DFT results

According to r2SCAN with spin-orbit coupling, tetragonal CdIn2Se4 (I-42m) has a fraction of the CBM spin texture along a single axis (r2SCAN) of 50 %, an overall proportion of CBM spin polarization along one axis from r2SCAN of 50 % and a ΔE_valley (VBM, r2SCAN) of 0.000 meV.

According to r2SCAN+rVV10, orthorhombic Na2ZnBr4 (Pnma) has a net magnetic moment μ of 0.0 Bohr magnetons per atom.